Formula	Symmetry	System	Theory	Remark	Result
TiMoN2	Imm2	-1.6% biaxial strain in the (001) plane	r²SCAN	-	longest distance from Ti to its first shell of neighbours 2.162 Å; strain normal to the (001) plane 0.751 %
C54 TiSi$_{2}$	-	4 GPa	GGA-PBEsol	-	longest distance from Ti to its first shell of neighbours 2.724 Å; change in volume -2.471 %
rhombohedral BaTiO$_{3}$	R3m, #160	-	GGA-PBEsol	doubtful	longest distance from Ti to its first shell of neighbours 2.107 Å